LaPdBi2 (space group P4/nmm); r²SCAN+SOC; density of states within about 0.2 eV of the Fermi level 0.601 states/eV per atom
Ni₃Si₄ (010) surface (space group C2/m, No. 12), t_film = 7.2 Å; r²SCAN; density of states within about 0.2 eV of the Fermi level 0.493 states/eV per atom
Ru₆Al₅P (001) surface (space group Immm, No. 71), t_film = 18.8 Å; HSE; density of states within about 0.2 eV of the Fermi level 0.438 states/eV per atom
Mo₂Co₃Si₄ (100) surface (space group Imm2, No. 44), t_film = 7.7 Å; optPBE-vdW; density of states within about 0.2 eV of the Fermi level 0.428 states/eV per atom